Computed values

Crystal; Space group; Method; Result
Mo2InC; R3m; BEEF-vdW; formation energy per atom 0.00 eV atom⁻¹
Al2 Au1 Mg4 Pd3; C2; optB86b-vdW; DOS within ~0.4 eV of EF 0.361 states/eV per atom